Calculations on an ordered monolayer of the alcohol C8H18O (R-OH → RO* + ½ H2, R = octyl) on bare Co(0001) surface (5.44 molecules/nm², 2 per cell) with BEEF-vdW on rev-vdW-DF2 geometries (remark: not checked against measurements; uncertain by about 0.2 μB) yield a change in the ferromagnetic slab's spin moment on coating of 0.0 μB per molecule.